Simulation summary

When C₁₃H₅Cl₄N₂S (P1̄, triclinic) is calculated with r2SCAN+rVV10, the S 3p orbital occupancy per atom is 3.3, the occupied S 3p band center relative to the valence band maximum is -4.84 eV, the Cl 3p orbital occupancy per atom is 5.0 and the occupied Cl 3p band center relative to the valence band maximum is -4.43 eV.
When Gd3AgGeS7 (P63) is calculated with r2SCAN, the average on-site plus induced spin moment μ_s per Gd is 7 μB.
We ran r2SCAN on Ti₂ZnSb₃ (P4̄m2, tetragonal) and found that its magnetic moment is 0.0 Bohr magnetons per atom.
When BaZnSn2F8 (P-1) is calculated with r2SCAN+rVV10, the effective hole mass for density of states calculations is 4.2 m₀, the effective valence band density of states (300 K) is 2.2e+20 cm^-3 and the energy separation between the two highest valence bands is 0.94 eV.
When Ag₇SeS₂F₂ (Imm2, orthorhombic) is calculated with r2SCAN, the intensity reflection coefficient at 450 nm is 26 %, the intensity reflection coefficient at 550 nm is 23 %, the intensity reflection coefficient at 633 nm is 20 % and the intensity reflection coefficient at 650 nm is 19 %.
When Sr3TeS2 (Immm) is calculated with r2SCAN+rVV10, the energy separation between the two highest valence bands is 0.24 eV.
When YCoGa (Pnma, orthorhombic) is calculated with r2SCAN, the (ρλ)_max (worst transport axis) is 37.0 ×10⁻¹⁶ Ω m².
When Nb₂WAu (Cmmm, orthorhombic) is calculated with r2SCAN, the bulk elastic modulus is 212 GPa.
When La₂Rh₄ZnSb₃ (P4̄m2, tetragonal) is calculated with r2SCAN, the V/N is 21 Å^3/atom.
When BaPtGe2 (Cmcm) is calculated with r2SCAN, the intensity reflection coefficient at 450 nm is 40 %, the intensity reflection coefficient at 550 nm is 41 %, the intensity reflection coefficient at 633 nm is 42 % and the intensity reflection coefficient at 650 nm is 42 %.
When Sr2RhIr3Ga4 (P-4m2) is calculated with r2SCAN, the intensity reflection coefficient at 450 nm is 57 %, the intensity reflection coefficient at 550 nm is 59 %, the intensity reflection coefficient at 633 nm is 60 % and the intensity reflection coefficient at 650 nm is 60 %.
When AgSnF₆ (P1̄, triclinic) is calculated with r2SCAN, the electric field gradient (EFG) V_zz at silver nuclei is -24.7 ×10²¹ V/m², the EFG asymmetry parameter η at the Ag site is 0.02, the electric field gradient (EFG) V_zz at tin nuclei is -11.1 ×10²¹ V/m² and the EFG asymmetry parameter η at the Sn site is 0.09.
When Tl₄IBr₃ (Cmmm, orthorhombic) is calculated with r2SCAN+rVV10, the shortest Tl–Br bond length is 3.27 Å and the shortest Tl–I bond length is 3.43 Å.
We ran HSE06 on CaFe5O7 (Cmcm) and found that its calculated energy gap is 1.7 eV.
When VMo₃P₂ (Immm, orthorhombic) is calculated with r2SCAN, the imaginary part of the interband dielectric function at 0.5 eV is 68, the imaginary part of the interband dielectric function at 0.75 eV is 39, the imaginary part of the interband dielectric function at 1 eV is 37, the imaginary part of the interband dielectric function at 1.25 eV is 36, the imaginary part of the interband dielectric function at 1.5 eV is 36 and the imaginary part of the interband dielectric function at 2 eV is 29.
When Ti₂IrPt₅ (Pbam, orthorhombic) is calculated with r2SCAN, the (ρλ)_max (worst transport axis) is 24.4 ×10⁻¹⁶ Ω m².
When HgMnF₂ (R3̄m, rhombohedral) is calculated with r2SCAN+U+rVV10, the average Bader charge of Hg is 0.02 e, the average Bader charge of Mn is 1.64 e and the average Bader charge of F is -0.83 e.
We ran r2SCAN on NiTeS₂ (R3̄m, rhombohedral) and found that its shortest Ni–S bond length is 2.34 Å and its shortest Te–S bond length is 2.61 Å.
When Ni₃Cu (Imm2, orthorhombic) is calculated with r2SCAN, the avg. Im ε_inter for λ from 800 to 2500 nm is 44.
In experiments on SnS2 (P-3m1), the bulk modulus is 27.9 GPa. In experiments on SnS2 (α), the density is 4.5 g/cm³. When SnS2 (I-42d) is calculated with r2SCAN+rVV10, the rigidity modulus is 11.1 GPa, the modulus of elasticity in tension is 28.0 GPa, the ν is 0.26, the D_calc is 3.74 g/cm³, the modulus of hydrostatic compression is 15.3 GPa and the universal elastic anisotropy (A_U) is 4.5.
We ran r2SCAN on ZnCo2S4 (Fd-3m) and found that its density of states effective mass for electrons is 3.5 m₀, its conduction-band effective DOS at 300 K is 1.7e+20 cm^-3, its gap to the next-higher conduction band is 0.00 eV, its hole effective mass m_p* is 3.3 m₀, its effective hole mass for density of states calculations is 15 m₀ and its effective valence band density of states (300 K) is 1.5e+21 cm^-3.
When CaSn(AsO₄)₂ (C2/m, monoclinic) is calculated with r2SCAN, the calculated minimum direct band gap with spin-orbit coupling is 3.28 eV.
When Dy₂CBrCl (P3m1, trigonal) is calculated with r2SCAN+rVV10 shifted to the HSE06 gap, the n_⊥c (λ = 589 nm) is 2.41 and the n_c(589 nm) is 2.58.
When TiF₃ (Cmmm, orthorhombic) is calculated with r2SCAN+U, the m_h* along c is 7.7 m₀, the effective hole mass parallel to a is 12 m₀ and the hole eff. mass (b direction) is 14 m₀.
We ran r2SCAN on Hf₆IrSe₂ (P6̄2m, hexagonal) and found that its absorption cross section per unit volume of a small sphere in water from 400 to 700 nm is 13 μm²/μm³ and its absorption cross section per unit volume of a small sphere in water from 700 to 1350 nm is 3.8 μm²/μm³.
We ran r2SCAN on Ca₂Zn₄In₃Ga (P4̄m2, tetragonal) and found that its imaginary part of the interband dielectric function at 3 eV is 18 and its imaginary part of the interband dielectric function at 5 eV is 4.4.
When Ni9SnSi2 (P4/mmm) is calculated with HSE06, the calculated energy gap is 0.0 eV.
When NiAgSb₂ (P3̄m1, trigonal) is calculated with r2SCAN, the (ρλ)_max (worst transport axis) is 23.5 ×10⁻¹⁶ Ω m².
We ran r2SCAN+rVV10 on C₁₀H₂₂N₂O₄Zn (C2/c, monoclinic) and found that its magnitude of the Zn quadrupole coupling constant is 12.5 MHz and its highest zero-field quadrupole resonance frequency of the Zn nuclei is 3.46 MHz.
We ran r2SCAN+rVV10 on C9H7FN2O (P212121) and found that its shortest H–O bond length is 1.00 Å, its shortest H–N bond length is 1.02 Å, its shortest C–H bond length is 1.08 Å, its shortest C–N bond length is 1.34 Å, its closest N–N contact distance is 1.34 Å and its shortest C–O bond length is 1.35 Å.
When Fe₁₃O₁₅ (P1̄, triclinic) is calculated with r2SCAN+U, the calculated energy gap is 1.5 eV.
We ran r2SCAN on CaMg₉Ni₃ (C2/m, monoclinic) and found that its hyperbolic window width is 0.00 eV and its avg. Im ε_inter for λ from 800 to 2500 nm is 41.